Simulation summary

crystal; space group; case; method; remark; result
CdSb2PbO6; R3; -; GGA-PBEsol; -; "elastic modulus C13 7.97 GPa; elastic modulus C33 39.23 GPa; elastic modulus C44 10.74 GPa; VRH Poisson's ratio 0.339; v_L (polycrystal) 2.862 km/s; aggregate shear-wave velocity V_S 1.414 km/s"
GaAlN2; R3m; at 4 GPa; GW (G0W0@r2SCAN); -; computed E_g 4.54 eV
Y2MgSiO6; I4/m; in the MgLa2SiO6 lattice; HSE06; -; computed E_g 5.14 eV
Ga3GeCN3; Pm; at 4.5 GPa; r²SCAN; without LO-TO splitting; highest phonon wavenumber at q = 0 (without LO–TO splitting) 774 cm-1